compound, symmetry, system, functional, result
NaRbTe, F-43m, -, PET-OMAD-S (machine-learned potential), Hill shear modulus 2.41 GPa; Young's modulus E in the Hill approximation 6.85 GPa; c11 25.06 GPa; c12 9.82 GPa; c44 0.82 GPa; ν (Hill average) 0.423
GaAl3P2Sb2, P-4m2, -, PET-OMat-S (machine-learned potential), volume per atom 25.1 Å³/atom
Cs2LiAlCl6, Fm-3m, at 0.5 GPa, DFT-r2SCAN, ε(0) 17.6
Mg3Sc2Os, P4/mmm, -, MACE-MPA-0 (machine-learned potential), c44 39.15 GPa; ν (Hill average) 0.243; aggregate compressional wave velocity V_P 4.505 km/s; S-wave velocity of the polycrystalline material 2.625 km/s; Debye temperature from elastic wave velocities 311.9 K
HfTiOS, P63mc, -, HSEsol+SOC, electronic density of states near the Fermi level (within about 0.2 eV) 0.277 states/eV per atom
HfIrCu, Cmcm, "-2.25% biaxial strain in the (010) plane, other dimensions held", DFT-HSE06, electronic density of states near the Fermi level (within about 0.2 eV) 0.441 states/eV per atom; strain energy per atom 23.55 meV atom⁻¹; ⟨σ_∥⟩ (tension positive) -11.06 GPa
V5Cu, Cmmm, -, DFT-PBEsol, lowest ω_opt(Γ) (< 0 if imaginary) 141.6 cm-1
TaW2Mo2, I4/mmm, -, EAM (force field), bulk modulus 269 GPa